Calculations on ordered W<sub>0.75</sub>Mo<sub>0.25</sub>Si<sub>2</sub> (Immm) with PET-MAD-S 1.6 (machine-learned potential) yield a shear modulus (Hill average) of 175.2 GPa, a Young's modulus (Hill average) of 406.9 GPa, a Poisson's ratio (Hill average) of 0.162, a longitudinal speed of sound in a polycrystal of 6.918 km/s, a transverse speed of sound in a polycrystal of 4.395 km/s and an elastic Debye temperature of 607.1 K. With DFT-LDA, we obtain for In at the Bi position (In<sub>Bi</sub>) (site 1 of 3) in Bi1 Te1 (P-3m1) (substitution level 1/18) (remark: doubtful: it includes the strain energy of another functional's geometry) a substitution energy of 0.04 eV. Calculations on a 2D sheet of Mn1 P2 S6 Sn1 with DFT-LDA yield an electron affinity of 4.72 eV. With GGA-PBEsol, we obtain for Zr2GeSiO8 (I-4) a volume of 10.1 Å³ per atom.